Calculated properties

At the r²SCAN level, a neutral Ga_{P} center (next to 1 Ga and 3 In) in InGaP2 in P3m1, #156 (36 atoms per supercell) shows a mean outward displacement of first-shell atoms from the defect site of 0.047 Å and a maximum host-atom displacement Δr_max of 0.140 Å.
According to TM, a Ba2MgS2I2(100) slab in I4/mmm, #139 (9.9 Å thin film) has an electron affinity (EA) of 2.39 eV.